compound; symmetry; system; method; result
Si2CGe; R3m; (11-20) surface, 5.2 Å film; revPBE; electronic density of states near the Fermi level (within about 0.2 eV) 0.318 states/eV per atom
pseudobrookite magnesium dititanate(001) slab; -; d_slab = 10.1 Å; RPBE; ionization potential (IP) 5.7 eV
NbSc(11-20) slab; P-6m2, hexagonal; d_slab = 6.1 Å; PBEsol+SOC; electronic density of states near the Fermi level (within about 0.2 eV) 1.541 states/eV per atom
Mg3Se2S; Cmc2_1, orthorhombic; -; HSE06@PBE; computed band gap 3.8 eV